| compound | case | method | result |
|---|---|---|---|
| the first intermediate in the aqueous cleavage of the Si-Ge bond of Si(OH)F2-GeH3 (a cluster model of SiGe) by HF2⁻ | 3 further explicit waters, etchant at 1 mol/L, associative path; at this point: adduct | ωB97M-V/SMD//B3LYP-D4 | Si-Ge Wiberg bond order (bond to the leaving group) 0.86; intrinsic atomic orbital charge on the central Si 1.68 e; intrinsic atomic orbital charge on the leaving Ge 0.09 e |
| first transition state in the aqueous oxidation of the Si-Ge bond of Si(GeH3)3-GeH3 (a cluster model of SiGe) by H2O2 with NH3 | 3 further explicit waters, etchant at 1 mol/L, its parts already together, multistep oxidation; at this point: Si-O forms | ωB97M-V/SMD//B3LYP-D4 | Si-Ge Wiberg bond order (bond to the leaving group) 0.96; intrinsic atomic orbital charge on the central Si 0.18 e; intrinsic atomic orbital charge on the leaving Ge 0.24 e; Si-O Wiberg bond order (forming bond) 0.19 |